zinc-blende GaP (F$\bar{4}$3m), point defect $\mathrm{Ta_{Ga}}$, charge +2, atom: P with 1 Ta at 2.39 Å and 3 Ga at 2.44 Å, 2.4 Å from the defect by PBEsol ΔSCF on r2SCAN geometries (remark: such values missed their lab check, which had only other elements; one k-point can split like atoms by about 0.3 eV) => P 2p core-level shift (CLS) referenced to the ideal bulk crystal 0.60 eV